When HfCs2Cl4Br2 [C2/m] (+2% (100) biaxial strain) is calculated with DFT (PBEsol), the strain energy per atom is 1.385 meV per atom and the avg. in-plane stress (+ = tension) is 0.306 GPa.
We ran HISS on niobium selenide (Nb2Se) [P4/nmm] and found that its calculated band gap is 0.00 eV.
We ran vdW-DF3-opt1 on SrHfP2O8 [P-3] (remark: doubtful: this method may have relaxed the cell to another structure than the given one) and found that its electron effective mass is 1.09 m_0.
We ran MACE-MPA-0+D3(BJ) (machine-learned potential) on Te2As2Se [R-3m] and found that its wavenumber of the lowest-lying optical phonon at the Brillouin zone centre (negative if imaginary) is 60.57 cm-1.
We ran DFT (PBEsol) on francium scandium telluride (FrScTe2) [P63/mmc] and found that its elastic Debye temperature θ_D is 173.8 K.
We ran SevenNet-l3i5 (machine-learned potential) on magnesium cobalt manganese oxide (Mg3CoMn6O16) [P3m1] (remark: not the ground state) and found that its modulus of rigidity (Hill average) is 53.63 GPa, its polycrystalline Young's modulus (Hill) is 141.9 GPa, its largest normal-mode wavenumber at the simulation cell's Brillouin-zone center is 666.4 cm-1, its formation energy referenced to the P63mc phases of Mg2Mn3O8 and Co2Mn3O8 is -0.110 meV per atom, its Poisson's ratio (Voigt–Reuss–Hill average) is 0.323 and its longitudinal acoustic velocity (polycrystalline average) is 6.918 km s⁻¹.
When potassium scandium bismuth telluride (K2ScBiTe4) [P2/m] is calculated with DFT (PBEsol), the K_0 is 30 GPa.
We ran DFT (PBEsol) on the V-Al-Mo compound V4AlMo3 [Fmmm] and found that its cell volume per atom is 14.0 Å3/atom.